B₃Zr₂ (Cmcm), under uniaxial strain of +2% in the [001] direction / PET-OMAD-S (machine-learned potential) / energy relative to the unstrained cell 5.359 meV/atom / uniaxial stress, positive in tension 7.671 GPa
Ag₅AlPd₃ (Imm2), biaxial ε∥ = -1.2%, (010) plane / CHGNet 0.3.0 (machine-learned potential) / energy relative to the unstrained cell 1.841 meV/atom / mean in-plane stress, positive in tension -1.430 GPa
layered CrLiO₂, under uniaxial strain of +1.6% in the [0001] direction / MACE-MPA-0 (machine-learned potential) (remark: not the ground state) / energy relative to the unstrained cell 1.399 meV/atom / uniaxial stress, positive in tension 3.148 GPa
C₈H₈N₁₈O₈ (P1̄), biaxial ε∥ = +2%, (001) plane / SevenNet-0+D3(BJ) (machine-learned potential) (remark: doubtful: it relaxed to a cell whose proportions differ from the given one's by over 8%) / energy relative to the unstrained cell 0.644 meV/atom / mean in-plane stress, positive in tension 0.457 GPa